DFT results

Calculations on an O vacancy with added H near the interface of SiO2 on the polar faces of GaN (2.5 Å into the amorphous SiO2 from interface 1, the Ga face, (0001), of GaN against SiO2) with TASK (remark: one site in one model; a metastable level in HSE06; the passivant doesn't stay bonded at the defect; the same calculation in HSE06 missed its lab check) yield an E(+1/0) − E<sub>V</sub>, with E<sub>V</sub> of GaN of 1.95 eV and an E(0/-1) − E<sub>V</sub>, with E<sub>V</sub> of GaN of 1.82 eV.
Calculations on a Ga vacancy with added H near the interface of Al<sub>2</sub>SiO<sub>5</sub> on GaN(0001) (3.5 Å into the GaN from its (0001) gallium-face interface with Al<sub>2</sub>SiO<sub>5</sub> (interface 1)) with r²SCAN (remark: one site in one model; the same calculation in HSE06 missed its lab check) yield an E(-1/-2) − E<sub>V</sub>, with E<sub>V</sub> of GaN of 1.39 eV.
Calculations on interstitial H near the interface of HfO2 on GaN(0001) (1.2 Å into the GaN from interface 1, the Ga face, (0001), of GaN against HfO2, bonded to 1 N at charge +1, bonded to 1 Ga + 1 Hf at charge -1) with TASK (remark: one site in one model; a metastable level in HSE06; includes a wider rearrangement of the stack; the H stays a proton, with its electrons on the stack's own atoms; the same calculation in HSE06 missed its lab check) yield an E(+1/0) − E<sub>V</sub>, with E<sub>V</sub> of GaN of 2.56 eV.